Simulation summary

OH-terminated α-Al2O3(0001) with 15.3 bridging OH nm⁻², band of the bend of OH bonded to two Al and Hf (the lower in wavenumber of 2 such; one mode per cell) at the reacting site after the step O-H* + O-Hf(OH)3* → (O)2Hf(OH)2* + H2O (earlier: HfCl4 binds at O-H and loses Cl as HCl, then H2O replaces the grafted group's Cl with OH, releasing HCl (three times)), supercell cross-section 1.4 nm² | r²SCAN+rVV10 (remark: not checked against measurements; the product may have lower forms) | infrared intensity (per cell, field normal to the surface) 34 km/mol
amorphous Ga-Zn-O with Ga:Zn = 1:2, O atom (neighbours Ga at 1.93 Å (which has 4 O), Zn at 1.95 Å (4 O), Zn at 2.00 Å (4 O), Zn at 2.11 Å (5 O); 1.43 Å from the defect) at an O vacancy (charge +2; the missing O was bonded to 1 Ga and 3 Zn; nearest metals Ga at 1.8 Å, Zn at 2.2 Å, Zn at 2.3 Å, Zn at 2.3 Å and Zn at 3.1 Å) | r²SCAN with a full core hole (remark: such values missed their lab check; a learned potential made the glass) | shift of the onset of the O K-edge absorption (relative to the same atom without the defect) 0.26 eV | shift of the centroid of the O K-edge absorption (relative to the same atom without the defect) -0.27 eV
amorphous In-Zn-O with In:Zn = 2:1, O atom (bonded to 3 In and 2 Zn; 3.07 Å from the defect) at an O vacancy (charge +2; the missing O was bonded to 4 In and 1 Zn; nearest metals In at 2.3 Å, In at 2.3 Å, Zn at 2.4 Å, In at 2.4 Å and In at 2.5 Å) | DFT (r2SCAN) (remark: such values missed their lab check; a learned potential made the glass) | quadrupole coupling C_Q of ¹⁷O -1.66 MHz | field-gradient asymmetry η 0.77
amorphous In-Ga-Zn-O (In:Ga:Zn = 2:1:3), O atom (bonded to 1 In and 3 Zn at 1.97 to 2.28 Å), non-defective cell, melt-quench realization 5 | LAK on r²SCAN geometries (remark: such values missed their lab check; a learned potential made the glass) | quadrupole coupling C_Q of ¹⁷O -1.20 MHz
bixbyite diindium trioxide, nearest-neighbor Mg_In–Hf_In pair, charge +1, spin 1/2, on the In site with 6 O at a mean 2.18 Å and the In site with 6 O at a mean 2.19 Å, about C1 symmetry, nucleus: Mg with 6 O at 2.12 to 2.20 Å, part of the defect, 2.18 Å from the atom with the most spin | hybrid DFT (HSE06) | quadrupole coupling eQVzz/h of ²⁵Mg 6.24 MHz | field-gradient asymmetry η 0.21 | net spin on the atom (in its Voronoi cell) -0.004 electrons | net s spin on the atom (in its PAW sphere) -0.001 electrons | net p spin on the atom (in its PAW sphere) -0.001 electrons
zinc blende aluminium arsenide, nearest-neighbor V_As–Si_Al pair, lowest-energy configuration for each charge state | hybrid DFT (HSE06) (remark: not checked against measurements) | transition level above the valence band top at a hydrostatic volume change of -1.5% (0/-1) 1.561 eV | transition level above the valence band top at a hydrostatic volume change of +1.5% (0/-1) 1.610 eV | transition level above the valence band top at +2% biaxial strain in the (001) plane in the most favourable orientation (0/-1) 1.445 eV | transition level above the valence band top at +1% strain under uniaxial stress along [110] in the most favourable orientation (0/-1) 1.558 eV
isolated Ti adatom at the A step of stepped Pd(111) (square microfacet) | DFT-PBEsol (remark: the same calculation in r2SCAN+rVV10 missed its lab check on barriers; the adatom is metastable, as it's lower once it enters or rearranges the surface) | hopping barrier on the upper terrace 0.125 eV | hopping barrier along the step's foot 0.671 eV | barrier for descending the step by a hop, from its upper edge 1.188 eV | Ehrlich-Schwoebel barrier by a hop (descent saddle less terrace saddle) 1.063 eV | barrier for descending the step by exchange, from its upper edge 0.260 eV | Ehrlich-Schwoebel barrier by exchange (descent saddle less terrace saddle) 0.135 eV
IGZO (InGaZnO4) in P2/m, Tc-on-Ga substitution, Ga and Zn ordered in rows, charge +1, spin 3/2, about Cs symmetry, nucleus: In with 6 O at 2.13 to 2.23 Å, 3.66 Å from the atom with the most spin, mean of 2 alike | PBEsol on HSE06 geometries (remark: the isotropic part lacks core polarization) | isotropic ¹¹⁵In hyperfine coupling a 39.8 MHz | axial ¹¹⁵In hyperfine coupling b (A∥ = a + 2b) 1.61 MHz
interfacial Pt in the Mo(110)/Ti-TiN(111) coincidence interface (Ti-terminated TiN), 1 solute per 0.98 nm², 14:13 surface unit cell match, twist angle 0.8°, TiN strain 0.2% and -2.7% | RPBE (remark: the same calculation in r2SCAN missed its lab check; an idealized interface, with no sites tried inside the TiN) | Rice-Wang change in the work of separation per solute atom (negative if embrittling) (solute on the TiN fracture surface) -0.66 eV
gaseous SiCpMe, name: (cyclopentadienyl)(methyl)silicon | binary-encounter-Bethe (BEB) theory on Hartree-Fock orbitals with an ωB97M-V threshold (remark: this method missed its lab check) | peak total electron-impact ionization cross section 17.7 Å²
one F atom on freestanding graphene with an SW defect | r²SCAN+rVV10 (remark: r2SCAN+rVV10 missed the one such barrier measured; bonds of the sheet break open) | energy relative to the free atom (at the transition state for passing through) 3.13 eV | energy relative to ½ F2 (at the transition state for passing through) 3.97 eV | energy relative to an adatom on the pristine sheet (at the transition state for passing through) 4.64 eV
bare AlN(10-10), ordered monolayer of the sulfonic acid C4H10O3S (R-SO3H → RSO3* + H*, R = butyl, H* on a surface anion), 4.32 molecules per nm², 2 per cell | r²SCAN+rVV10 on rev-vdW-DF2 geometries (remark: this kind of calculation missed its lab check; such changes were mostly too negative) | change in work function on coating (the step in the vacuum level, with no band bending) -0.18 eV
zinc blende gallium monophosphide in F-43m, Sr_Ga, μi = μi(pure element) for every species | hybrid DFT (HSE06) (remark: not checked against measurements) | formation energy with Fermi level in mid gap 1.74 eV | most stable charge with Fermi level in mid gap -1 e | formation energy with Fermi level at valence band top (charge 0) 2.17 eV | formation energy with Fermi level at valence band top (charge -1) 2.87 eV
Sr5Zr4O13 in Cmc2_1 | DD-PBE0 on r²SCAN+rVV10 geometries | computed band gap 5.8 eV
hydroxylated monoclinic-HfO2(001) slab with 7.6 nm⁻² bridging OH, recoil ejection of O from the surface, primary knock-on atom O, 2.22 Å deeper than the outermost atom, 3 O–Hf bonds to the slab, directed along the normal toward vacuum, 1.06 nm² cell, 0 K | r²SCAN molecular dynamics (remark: not checked against measurements; from the kinematics of one elastic head-on hit from behind, so not a sputtering threshold) | minimum He ion energy to give the threshold recoil 19.6 eV | minimum Ne ion energy to give the threshold recoil 12.7 eV | minimum Ar ion energy to give the threshold recoil 15.3 eV | minimum Kr ion energy to give the threshold recoil 23.2 eV | minimum Xe ion energy to give the threshold recoil 32.3 eV | minimum electron energy to give the threshold recoil 84.3 keV
zinc blende gallium monoarsenide, nearest-neighbor Be_Ga–As_Ga pair, in the q = +1 charge state | DFT (r2SCAN) (remark: such values missed their lab check; one k-point can split like atoms by about 0.3 eV) | initial-state As 3d binding-energy shift from the perfect crystal (one atom 1.4 Å from the defect's centre) 0.82 eV | initial-state As 3d binding-energy shift from the perfect crystal (one atom 2.0 Å from the defect's centre) 2.39 eV | initial-state As 3d binding-energy shift from the perfect crystal (mean over 2 atoms 3.0 Å from the defect's centre) -0.08 eV | initial-state As 3d binding-energy shift from the perfect crystal (mean over 2 atoms 3.2 Å from the defect's centre) 0.99 eV | initial-state As 3d binding-energy shift from the perfect crystal (one atom 4.0 Å from the defect's centre) -0.08 eV | initial-state As 3d binding-energy shift from the perfect crystal (one atom 4.3 Å from the defect's centre) 1.01 eV
α-cristobalite SiO2(101) surface with 4.9 single silanol groups/nm², reaction O-Zr(NMe2)3* + N2H4 → O-Zr(NMe2)2(NHNH2)* + HNMe2 (co-reactant's ligand exchange; following O-H* + Zr(NMe2)4 → O-Zr(NMe2)3* + HNMe2; the grafted Zr is bonded to one O and one OH of the surface), slab area 1.63 nm² per cell | transition-state theory on r²SCAN+rVV10 (remark: this method missed its lab check on barriers; a barrierless path may exist; the starting surface has a lower form) | log10 of the rate constant of crossing the barrier in s⁻¹ (from the adsorbed state, 100 °C) 5.7 | log10 of the rate constant of crossing the barrier in s⁻¹ (from the adsorbed state, 200 °C) 7.3 | log10 of the rate constant of crossing the barrier in s⁻¹ (from the adsorbed state, 300 °C) 8.3 | log10 of the rate constant of crossing the barrier in s⁻¹ (from the adsorbed state, 400 °C) 9.0
elementary step SiH2(CH3)2* + * → SiH(CH3)2* + H* on Co(0001) | RPBE//rev-vdW-DF2 (remark: it probably has a faster way to split; no saddle was found on the path; further bonds break past the saddle; the reactant is unbound in this method, so this means little; the top lies below the separated reactants or products) | energy of the proposed path's top above the adsorbed reactant -0.01 eV
bare (0001) face of Ru, one impact of a neutral 75 eV Ar atom, normal impact, in-plane distance from the aim point 0.77 Å for outermost-layer Ru and 1.30 Å for Ru at depth 2.0 Å, sample at 0 K, depths referenced to the topmost host atom, negative outward | r²SCAN molecular dynamics (remark: one trajectory, not a mean) | gain in potential energy (at 19.6 fs) 32.72 eV | gain in potential energy (at 25 fs) 21.11 eV | gain in potential energy (at 42.8 fs) 21.49 eV | gain in potential energy (at 59.3 fs) 29.00 eV | gain in potential energy (at 74.7 fs) 27.07 eV | gain in potential energy (at 89.9 fs) 38.95 eV
reaction CoCp(CO)2* → Co(CO)2* + (Cp)* on Si-terminated CoSi2(111) precovered with 16.1 Si per nm², cell cross-section 1.49 nm^2 | rev-vdW-DF2 (remark: this method missed its lab check on clean surfaces' barriers; DFT didn't follow the whole path; the clean surface's value is doubtful; it binds differently on the clean surface) | energy of the transition state less that on the clean surface, both relative to the gas 0.14 eV
amorphous In-Ga-Zn oxide (In:Ga:Zn = 2:1:2), Ga atom (bonded to 4 O; 3.44 Å from the defect) at interstitial H (charge -1; as H on metal; nearest metals Zn at 1.7 Å, Zn at 1.8 Å, In at 3.0 Å, Ga at 3.0 Å and In at 3.2 Å) | DFT (r2SCAN) (remark: not checked against measurements; a learned potential made the glass; usually not the lowest form at this charge; without the cell's charged background, about 0.2 eV higher per unit of positive charge; with the core hole its sign may differ) | initial-state Ga 1s binding-energy shift (relative to its element's mean in the defect-free film) 0.03 eV | initial-state Ga 1s binding-energy shift (relative to the same atom without the defect) 0.06 eV
amorphous HfO2 on an amorphous InGaZnO4 substrate, In atom (bonded to 4 O at 2.01 to 2.18 Å; 2.4 Å from the defect's centre; 1.5 Å into the amorphous InGaZnO4 from the interface) at an O vacancy (charge 0; 2.4 Å into the amorphous InGaZnO4 from the interface) in a stack | HSE06 ΔSCF (remark: atoms' shifts narrowly missed their lab check; one small model of the interface; includes a wider rearrangement of the stack; atoms move off their sites) | core-level In 3d binding-energy shift (relative to the mean line inside the amorphous InGaZnO4 without the defect) -0.21 eV
amorphous In-Ga-Zn-O (In:Ga:Zn = 1:3:6), O atom (neighbours Ga at 1.86 Å (which has 4 O), Ga at 1.89 Å (4 O), In at 2.17 Å (7 O); 3.36 Å from the defect) at an O vacancy (charge +2; the missing O was bonded to 1 Ga and 2 Zn; nearest metals Zn at 2.3 Å, Zn at 2.4 Å, Zn at 2.9 Å, Ga at 3.0 Å and Ga at 3.1 Å), convolved with a 1 eV broadening function, energies calibrated on the observed peak of ZnO | r²SCAN with half a core hole (remark: not checked against measurements; a learned potential made the glass; includes a lasting rearrangement of the glass) | peak cross-section of the O K-edge absorption (1st of 3 peaks) 1.43 Mb | peak cross-section of the O K-edge absorption (2nd of 3 peaks) 1.15 Mb | peak cross-section of the O K-edge absorption (3rd of 3 peaks) 0.46 Mb
reaction Ir(EtCp)(chd)* + O* → Ir(cyclo[C(CHCH3)CHCHCHCH])(chd)* + OH* on Ir(111), chd: 1,3-cyclohexadiene | harmonic transition-state theory on RPBE//rev-vdW-DF2 (remark: an adsorbate's ring lies on the surface, and has nearly left its metal) | log10 of the backward rate constant in s⁻¹ (300 °C, per site at unit coverages) -3.8